{"compound": "Ge4P2BrCl", "system": "sheet, +6% uniaxial strain in its plane, at right angles to a shortest lattice vector, other dimensions held", "method": "DFT-r2SCAN", "calculated band gap Eg [eV]": 1.30}
{"compound": "antiperovskite La₃InN", "method": "RPBE", "calculated band gap Eg [eV]": 0.00}
{"compound": "Mo2 W3", "space_group": "#12", "method": "DFT-r2SCAN", "calculated band gap Eg [eV]": 0.00}
{"compound": "La2 Sc1 Ti1", "space_group": "#25", "method": "DFT-PBEsol", "calculated band gap Eg [eV]": 0.00}